Computed values

1. monoclinic Ta₄W₃ (Cm, monoclinic), (010) face, 6.4 Å thick: HSEsol E_vac − EF 4.18 eV